Calculations on ZnAu<sub>8</sub>Mn<sub>2</sub> (C2/m, monoclinic) with r²SCAN yield a 3d-projected electron count per Mn site in the occupied bands of 5.5, an occupied Mn 3d band center relative to the Fermi level of -3.62 eV, a 5d-projected electron count per Au site in the occupied bands of 9.7, an occupied Au 5d band center relative to the Fermi level of -4.74 eV, a 3d-projected electron count per Zn site in the occupied bands of 10 and an occupied Zn 3d band center relative to the Fermi level of -7.74 eV.